Simulation summary

At the HSE06//r2SCAN+rVV10 level, the removal of one surface atom as SiH(g) on mono-H-terminated Si(110), one H per top-layer Si (surface area of 1.25 nm² per cell) (remark: not checked against measurements; an upper bound) shows an E_removal (easiest site found, any ligands from the surface) of 6.21 eV.
According to rev-vdW-DF2//r2SCAN+rVV10, the removal of one surface atom as HfF4(g) on initially clean amorphous HfO2 after adsorption of 7.5 HF/nm² (surface area of 1.20 nm² per cell) (remark: not checked against measurements; a rebuilt layer, which a real surface needn't reach; an upper bound; one patch of a glass that a learned potential made) has an E_removal (easiest site found, any ligands from the surface) of 3.23 eV.
According to RPBE//r2SCAN+rVV10, the removal of one surface atom as Au(g) on gold (100) surface, bare before adsorption, with 0.7 × 10¹⁴ Br atoms/cm² adsorbed (surface area of 1.34 nm² per cell) (remark: not checked against measurements; an upper bound) has an E_removal (easiest site found, any ligands from the surface) of 2.66 eV.
According to rev-vdW-DF2//r2SCAN+rVV10, the removal of one surface atom as TiCl4(g) on Cl-covered TiN(100) at a coverage of 8.4 Cl atoms/nm², starting from the clean surface (surface area of 0.71 nm² per cell) (remark: not checked against measurements; an upper bound) has an E_removal (easiest site found, any ligands from the surface) of 3.14 eV.
At the r2SCAN+rVV10 level, the removal of one surface atom as NiBr2(g) on Br-covered NiAl(110) at a coverage of 13.0 Br atoms/nm², starting from the clean surface (surface area of 0.92 nm² per cell) (remark: not checked against measurements; a rebuilt layer, which a real surface needn't reach; an upper bound) shows an E_removal (easiest site found, any ligands from the surface) of 3.88 eV.
According to RPBE//r2SCAN+rVV10, the removal of one surface atom as LaCl3(g) on rearranged form of hydroxylated hexagonal La2O3(0001), with OH, after adsorbing 6.7 HCl per nm² (1.20 nm² cell) (remark: not checked against measurements; a rebuilt layer, which a real surface needn't reach; an upper bound) has an E_removal (easiest site found, any ligands from the surface) of 2.92 eV.
At the rev-vdW-DF2//r2SCAN+rVV10 level, the removal of one surface atom as ZnBr2(g) on initially bare wurtzite ZnO(10-10), after replacing 6.0 O per nm² by 2 Br each (1.34 nm² cell) (remark: not checked against measurements; an upper bound) shows an E_removal (easiest site found, any ligands from the surface) of 1.01 eV.
At the RPBE//r2SCAN+rVV10 level, the removal of one surface atom as SiF3(g) on Si0.5Ge0.5(100)-2×1 with one Cl per dimer atom, post-replacement of 6.5 Cl/nm² with F (surface area of 1.23 nm² per cell) (remark: not checked against measurements; a rebuilt layer, which a real surface needn't reach; an upper bound; one random arrangement of the alloy) shows an E_removal (easiest site found, any ligands from the surface) of 2.45 eV.
According to rev-vdW-DF2//r2SCAN+rVV10, the removal of one surface atom as Ni(g) on F/NiSi(010) (coverage 10.6 atoms nm⁻², clean starting surface, Pnma cell with b shortest) (surface area of 1.13 nm² per cell) (remark: not checked against measurements; a rebuilt layer, which a real surface needn't reach; an upper bound; the starting surface has a lower form) has an E_removal (easiest site found, any ligands from the surface) of 5.66 eV.
At the RPBE//r2SCAN+rVV10 level, the removal of one surface atom as Cu(g) on copper (111) surface, bare before adsorption, with 6.1 × 10¹⁴ Br atoms/cm² adsorbed (surface area of 0.66 nm² per cell) (remark: not checked against measurements; an upper bound) shows an E_removal (easiest site found, any ligands from the surface) of 3.30 eV.
According to RPBE//r2SCAN+rVV10, the removal of one surface atom as AlO(g) on aluminum (100) surface, bare before adsorption, with 18.9 × 10¹⁴ O atoms/cm² adsorbed (surface area of 1.27 nm² per cell) (remark: not checked against measurements; a rebuilt layer, which a real surface needn't reach; an upper bound) has an E_removal (easiest site found, any ligands from the surface) of 5.40 eV.
According to rev-vdW-DF2//r2SCAN+rVV10, the removal of one surface atom as AlBr3(g) on initially bare AlN(10-10) with 4.3 N per nm² removed and 3 Br put in place of each (surface area of 0.93 nm² per cell) (remark: not checked against measurements; a rebuilt layer, which a real surface needn't reach; an upper bound) has an E_removal (easiest site found, any ligands from the surface) of 0.54 eV.
At the RPBE//r2SCAN+rVV10 level, the removal of one surface atom as Mo(g) on bare Mo(110) (0.84 nm² cell) (remark: not checked against measurements; an upper bound) shows an E_removal (easiest site found, any ligands from the surface) of 7.07 eV.
At the r2SCAN+rVV10 level, the removal of one surface atom as InF3(g) on initially clean amorphous InGaZnO4 after adsorption of 6.0 HF/nm² (surface area of 1.16 nm² per cell) (remark: not checked against measurements; a rebuilt layer, which a real surface needn't reach; an upper bound; one patch of a glass that a learned potential made) shows an E_removal (easiest site found, any ligands from the surface) of 4.99 eV.
At the HSE06//r2SCAN+rVV10 level, the removal of one surface atom as H2O(g) on hydroxylated bixbyite Y2O3(111), with 3.1 bridging OH per nm², after adsorbing 3.1 HF per nm² (1.94 nm² cell) (remark: not checked against measurements; a rebuilt layer, which a real surface needn't reach; an upper bound) shows an E_removal (easiest site found, any ligands from the surface) of 1.25 eV.
According to HSE06//r2SCAN+rVV10, the removal of one surface atom as H2O(g) on HBr-dosed m-ZrO2(-111), initially clean, at an uptake of 6.8 HBr nm⁻² (surface area of 1.33 nm² per cell) (remark: not checked against measurements; a rebuilt layer, which a real surface needn't reach; an upper bound) has an E_removal (easiest site found, any ligands from the surface) of 0.85 eV.